formula  system  theory  remark  result
H as an interstitial at the interface of ScSi(010) on Si(001)  0.42×10¹⁴ per cm²  DFT-r2SCAN  the Fermi level reaches a band edge; an idealized interface; this method failed its lab check  ΔSBH for electrons (doped − undoped) 0.00 eV
TiC(111)/4H-SiC(000-1) interface with interstitial fluorine  3.05 × 10¹⁴ atoms per square centimeter  DFT-HSE06  a lone dopant may differ; an idealized interface; the same calculation in r2SCAN failed its lab check on Si and Ge  ΔSBH for electrons (doped − undoped) 0.75 eV
KTaO3(110) [Pm-3m]/TmN(100) [Fm-3m]  -  r2SCAN+rVV10  -  W_sep 0.85 J/m²; shortest interatomic distance across the interface 2.25 Å; interfacial dipole energy 0.25 eV
La2Zr2O7(110) [Fd-3m]/GaAs(110) [F-43m]  -  r2SCAN+rVV10  -  W_sep 0.82 J/m²; shortest interatomic distance across the interface 1.90 Å; interfacial dipole energy -1.84 eV